r2SCAN on HSE06 geometries run on bixbyite diindium trioxide, O_i–Mo_In complex, charge 0, spin 1/2, on the In site with 6 O at a mean 2.19 Å, about C1 symmetry, nucleus: In with 6 O at 2.13 to 2.31 Å, 3.31 Å from the atom with the most spin finished: ¹¹⁵In nuclear quadrupole coupling constant = 179 MHz, spin density integrated over the atom's Voronoi cell = 0.011 electrons
HSE06 run on indium gallium zinc oxide (P2/m, no. 10), v_O–Zn_Ga complex, Ga and Zn ordered in rows, charge 0, spin 1/2, on the O site with 2 Ga and 2 Zn at a mean 1.99 Å, about Cs symmetry, nucleus: In with 6 O at 2.15 to 2.21 Å, 3.57 Å from the atom with the most spin, mean of 2 alike (remark: this charge is never the stable one) finished: ¹¹⁵In nuclear quadrupole coupling constant = 142 MHz, asymmetry parameter η = 0.69, spin density integrated over the atom's Voronoi cell = 0.003 electrons, s-projected spin magnetization within the atom's PAW sphere = 0.002 electrons, N_p↑ − N_p↓ in the atom's PAW sphere = 0.001 electrons
r2SCAN on HSE06 geometries run on wurtzite GaN (P63mc), In on Ga's site next to a vacancy of N, charge +2, spin 1/2, about Cs symmetry, nucleus: In with 3 N at 2.10 to 2.11 Å, part of the defect and with the most spin finished: ¹¹⁵In nuclear quadrupole coupling constant = 368 MHz, spin density integrated over the atom's Voronoi cell = 0.232 electrons